{"compound": "4H-CSi", "space_group": "P63mc", "system": "carbon self-interstitial (C_i), 4H polytype, charge 0, spin 1, about Cs symmetry, nucleus: C with 1 C at 1.36 Å and 2 Si at 1.78 Å, part of the defect and with the most spin", "method": "DFT-HSE06", "¹³C hyperfine A-tensor eigenvalue closest to zero [MHz]": -1.69, "intermediate-magnitude principal value of the ¹³C hyperfine tensor [MHz]": -14.3, "largest-magnitude principal component of the carbon-13 HFC tensor [MHz]": 70.7, "core spin-polarisation contribution to the ¹³C Fermi contact term [MHz]": -37.7}
{"compound": "diamond (C)", "system": "nitrogen–hydrogen complex (N_C–H_i), charge +1, spin 1/2, about C3v symmetry, nucleus: C with 4 C at 1.51 to 1.55 Å, 4.3 Å from the atom with the most spin, mean of 3 alike", "method": "DFT-HSE06", "¹³C hyperfine A-tensor eigenvalue closest to zero [MHz]": 4.39, "intermediate-magnitude principal value of the ¹³C hyperfine tensor [MHz]": 4.51, "largest-magnitude principal component of the carbon-13 HFC tensor [MHz]": 6.97, "core spin-polarisation contribution to the ¹³C Fermi contact term [MHz]": -0.32}